compound	space group	theory	result
Cd3 Se2 Te2 Zn1	C2	Stillinger-Weber (force field)	Voigt–Reuss–Hill shear modulus 25.74 GPa; Hill-averaged Young's modulus 66.32 GPa; largest normal-mode wavenumber at the simulation cell's Brillouin-zone center 294.5 cm⁻¹; energy relative to the composition-weighted average of Cd3ZnTe4 and Cd3ZnSe4 in their I-42m forms 9.432 meV atom⁻¹; Poisson's ratio (Hill) 0.288; longitudinal wave speed cL in a polycrystal 3.871 km/s
Ge1 O6 Si1 Sn1	P312	rigid-ion Morse (force field)	Voigt–Reuss–Hill shear modulus 135.2 GPa; Hill-averaged Young's modulus 342.9 GPa; elastic stiffness c11 461.3 GPa; elastic stiffness c12 183.7 GPa; elastic stiffness c13 141.6 GPa; elastic stiffness c33 377.0 GPa